Computed values

Crystal, Space group, Case, Method, N(E) within ~0.4 eV of E_F [states/eV per atom], DOS spin polarization near E_F [%], Total spin magnetic moment of the cell [Bohr magnetons], Largest local spin magnetic moment μ_spin [Bohr magnetons]
GaCo₆MgC₂, "Fm3̄m, no. 225", "neutral point defect V_C, supercell of 40 atoms", N12, 0.987, -26.63, 8.249, 0.538